First-principles data

Calculations on the (001) tetragonal HfNbSn surface (I4/mmm) with r2SCAN meta-GGA yield an Ead (intact H2O, r2SCAN) of -0.86 eV.

Calculations on the (131) orthorhombic LaNi2Si surface (Cmcm) with r2SCAN meta-GGA yield an Ead (intact H2O, r2SCAN) of -0.85 eV.

With r2SCAN meta-GGA, we obtain for the (130) orthorhombic GaN2Zr4 surface (Cmcm) an Ead (intact H2O, r2SCAN) of -0.89 eV.

Calculations on the (001) surface of LaTiN2 (P4/nmm) with r2SCAN meta-GGA yield an Ead (intact H2O, r2SCAN) of -0.93 eV.

With r2SCAN meta-GGA, we obtain for the (201) orthorhombic B2CeNiRu2 surface (Cmmm) an Ead (intact H2O, r2SCAN) of -0.88 eV.

With r2SCAN meta-GGA, we obtain for the (103) triclinic B2Pd13 surface (P-1) an Ead (intact H2O, r2SCAN) of -0.57 eV.

With r2SCAN meta-GGA, we obtain for the (001) surface of Sr3Cu2Ga3 (C2/m) an Ead (intact H2O, r2SCAN) of -0.85 eV.

Calculations on the (110) surface of Cu3AsS4 (P-43m) with r2SCAN meta-GGA yield an Ead (intact H2O, r2SCAN) of -0.51 eV.

With r2SCAN meta-GGA, we obtain for the (51-1) monoclinic Ag8Al2Cd surface (C2/m) an Ead (intact H2O, r2SCAN) of -0.35 eV.

With r2SCAN meta-GGA, we obtain for the (0001) hexagonal Ni2SiTi surface (P63/mmc) an Ead (intact H2O, r2SCAN) of -1.02 eV.

With r2SCAN meta-GGA, we obtain for the (100) cubic N8TaTi7 surface (Fm-3m) an Ead (intact H2O, r2SCAN) of -0.70 eV.

Calculations on the (110) tetragonal Al4Fe3Mn surface (I4/mmm) with r2SCAN meta-GGA yield an Ead (intact H2O, r2SCAN) of -0.45 eV.

With r2SCAN meta-GGA, we obtain for the (131) orthorhombic CoScSi3 surface (Cmmm) an Ead (intact H2O, r2SCAN) of -0.82 eV.

With r2SCAN meta-GGA, we obtain for the (001) orthorhombic Co2Er3Ga9 surface (Immm) an Ead (intact H2O, r2SCAN) of -0.97 eV.

With r2SCAN meta-GGA, we obtain for the (001) monoclinic BaSb3 surface (C2/m) an Ead (intact H2O, r2SCAN) of -0.69 eV.

With r2SCAN meta-GGA, we obtain for the (110) cubic ReTa3 surface (Fm-3m) an Ead (intact H2O, r2SCAN) of -0.86 eV.